DFT results

| formula | case | theory | remark | result |
|---|---|---|---|---|
| antipolar orthorhombic (Pbca) ZrO2 with N on 1.56% of the anion sites and H on 1.56% of the anion sites | stress-free, Zr32O62NH cell | HSE06 on r2SCAN+rVV10 geometries | not checked against measurements | energy difference from the polar Pca2_1 phase, E − E(Pca2_1) -6.7 meV per formula unit |
| amorphous In-Ga-Zn oxide (In:Ga:Zn = 1:1:4) | O atom (neighbours Ga at 1.82 Å (which has 3 O), Zn at 1.93 Å (5 O), Zn at 1.94 Å (4 O); 2.26 Å from the defect) at an O vacancy holding one H (charge 0; as H on metal; the missing O was bonded to 2 Ga and 2 Zn; nearest metals Ga at 1.8 Å, Zn at 1.8 Å, Zn at 2.5 Å, Ga at 2.6 Å and Zn at 3.3 Å) | DFT (r2SCAN) | a learned potential made the glass; it may ionize in a larger cell; this form is never the stable one in HSE06 | s-channel spin population in the atom's projector augmented-wave sphere 0.004 electrons; p-projected spin density integrated over the atomic PAW sphere 0.082 electrons |